Calculated properties

CaLaCu2As2 (P-3m1) by SevenNet-0 (machine-learned potential) => volume 20.7 A^3/atom